1. monoclinic Ca2CrAsO6 (P21/m, no. 11): r2SCAN+U spacing between the uppermost valence band and the next one of like spin 0.03 eV
2. orthorhombic Ba3Sr3Pd4 (Amm2, no. 38): r2SCAN N(EF) 0.29 per eV per atom
3. trigonal BaCrV2O8 (P-3m1, no. 164): r2SCAN+U average chromium spin moment with its induced spin polarisation included 2 μ_B
4. rhombohedral Mg2InN (R-3m, no. 166): r2SCAN ωp 5.10 eV, root-mean-square Fermi velocity 8.91 ×10⁵ m/s, product of resistivity and mean free path 19.5 ×10⁻¹⁶ Ω m², lowest plasma frequency ωp 1.99 eV, maximum plasma energy ħω_p 6.08 eV, figure of merit ρλ along the optimal transport axis 14.3 ×10⁻¹⁶ Ω m²
5. monoclinic Mn2AsPO7 (Cm, no. 8): r2SCAN+U elastic shear modulus 44.5 GPa, Young's modulus of elasticity 118 GPa, Poisson coefficient 0.32, density ρ 4.10 g cm⁻³, K 106 GPa, elastic anisotropy (universal index) 0.59
6. Zr3In (I4/mmm): r2SCAN L* (CIELAB colour) 80, a* value -5, CIELAB b* (+ yellow, − blue) 5, chroma C* 7
7. V2CSe2 (R-3m): r2SCAN+rVV10 Vzz(V) -0.86 ×10²¹ V/m², asymmetry parameter of the electric field gradient at V 0.25, V NQCC (absolute value) 1.08 MHz, highest V NQR frequency 0.229 MHz, Vzz(C) 0.34 ×10²¹ V/m², asymmetry parameter of the electric field gradient at C 0.11
8. Ca2YSe3 (Immm): r2SCAN+rVV10 reflectance at 450 nm 13 %, reflectance at 550 nm 7 %, reflectance at 633 nm 4 %, reflectance at 650 nm 3 %